Simulation summary

At the r²SCAN level, the tantalum iron cobalt silicide TaFeCoSi in F-43m, cubic shows a density of 10.87 g/cm³, a mean distance to the nearest neighbour of 2.523 Å and a mean distance from Ta to its 8 nearest neighbours of 2.524 Å.